DFT results

| formula | space group | functional | average net Bader charge per Mg atom [e] | average net Bader charge per Ni atom [e] | average net Bader charge per Pd atom [e] | average net Bader charge per Sn atom [e] |
|---|---|---|---|---|---|---|
| cubic SnPdNiMg | F-43m | r²SCAN | 1.61 | -0.60 | -1.12 | 0.11 |